When CH$_2$CHC adsorbed on the Ru(10$\bar{1}$5) surface is calculated with rev-vdW-DF2, the d(C_ads–Ru_surf), shortest is 1.99 Å, the d(H_ads–Ru_surf), shortest is 1.96 Å, the d$_{max}$(C-C) within the adsorbate is 1.45 Å and the longest intra-adsorbate C-H bond length is 1.15 Å.